Calculations on the (110) surface of PbClBr in Pnma (5.9 Å film) with HSEsol yield a computed smallest direct gap of 4.350 eV.
With hybrid DFT (HSE06), we obtain for a sheet of Sn3Ge3S4Se8 (remark: doubtful: it includes the strain energy of another functional's geometry) an energy of mixing from Sn3S2Se4 and Ge3S2Se4 as such sheets of 9.961 meV/atom.